Simulation summary

Task: estimate the r2SCAN meta-GGA result for a neutral V-on-Al antisite in V3W2Al (P4/mmm) (24-atom cell).
Answer: mean outward displacement of first-shell atoms from the defect site -0.011 Å and maximum host-atom displacement 0.079 Å

Task: estimate the r2SCAN meta-GGA result for neutral F_i in HfSn3S6Se2 (C2/m) (24-atom cell, from the pure elements).
Answer: defect formation enthalpy ΔH_f -2.04 eV

Q: What does DFT-LDA give for a (100) slab of MnFeSn4 intermetallic (I422) (9.7 Å film)?
A: The electronic DOS in a window of about ±0.2 eV centered on the Fermi energy is 0.937 states/eV per atom, the DOS spin polarization near E_F is -28.42 % and the largest local magnetic moment (spin contribution) is 2.804 Bohr magnetons.

Task: estimate the HSEsol result for a (11-20) surface slab of Pt7Ni2 intermetallic (about 7 Å thick ({211} on the underlying cubic axes), with Ir for the outermost Pt).
Answer: theoretical band gap 0.00 eV

Task: estimate the r2SCAN meta-GGA result for the lanthanum scandium nickel phosphide LaScNiP2 (P63mc).
Answer: volume 19.0 Å3/atom

Task: estimate the r2SCAN meta-GGA result for neutral V_I in KMnSbI6 (P312) (27-atom cell).
Answer: total magnetization of the cell 16 Bohr magnetons and largest local magnetic moment (spin contribution) 4.448 Bohr magnetons

Q: What does HSE12 give for rock-salt MgSe (Fm-3m)?
A: The volume is 20.3 Å3/atom.

Task: estimate the DFT (PBEsol) result for MgZr2N3 (Pnma) (remark: without LO-TO splitting).
Answer: ω_max(Γ) 595 cm^-1

Q: What does r2SCAN meta-GGA give for the (110) surface of RuPdGa2 (P4/mmm) (6.5 Å film)?
A: The electronic DOS in a window of about ±0.2 eV centered on the Fermi energy is 0.471 states/eV per atom.

Task: estimate the EAM (force field) result for a (110) slab of Fe2Co intermetallic (I4/mmm) (4.0 Å film).
Answer: surface energy 1.67 J m-2

Task: estimate the DFT (PBEsol) result for Sc4CSe2S (Cmmm).
Answer: longitudinal sound speed in the polycrystalline material 6.529 km/s, transverse sound velocity v_t of the polycrystalline aggregate 3.852 km/s and Debye temperature from elastic wave velocities 490.8 K

Q: What does PET-MAD-S 1.6 (machine-learned potential) give for Al_Zn in Rh2NiZn4 intermetallic (I4/mmm) (1 in 16)?
A: The substitution energy is -0.96 eV.

Q: What does DD-RSH-CAM give for a neutral I interstitial in NaNiO6I (P312) (27-atom cell) (remark: doubtful: the moment doesn't fit the electron count, so bands are partly filled on this k-mesh)?
A: The theoretical largest eigenvalue gap in the neighborhood of the Fermi level is 0.672 eV, the theoretical highest occupied to lowest unoccupied eigenvalue gap is 0.000 eV, the total magnetization of the cell is 2 Bohr magnetons and the largest local magnetic moment (spin contribution) is 1.560 Bohr magnetons.

Q: What does r2SCAN meta-GGA give for neutral B_i in Pt8Ag intermetallic (I4/mmm) (27-atom cell)?
A: The maximum host-atom displacement is 0.283 Å.

Task: estimate the DFT (PBEsol) result for TaMoIr4Co2 intermetallic (Pm).
Answer: theoretical band gap 0.00 eV

Q: What does PET-MAD-S 1.6 (machine-learned potential) give for HfRhAs (P-62m) (remark: without LO-TO splitting)?
A: The ω_max(Γ) is 253 cm^-1.